PBEsol gives FeW (P4/nmm) (2 + 2 superlattice) (remark: not the ground state) a resistivity times mean free path, ρλ (mean over directions) of 8.163 10⁻¹⁶ Ω m², a resistivity times mean free path, ρλ (in the basal plane) of 8.348 10⁻¹⁶ Ω m² and a resistivity times mean free path, ρλ (along c) of 7.817 10⁻¹⁶ Ω m².